{"formula": "PtSnTe", "sg": "P21/c", "xc": "r2SCAN+rVV10", "magnetization M [μB/atom]": 0.00}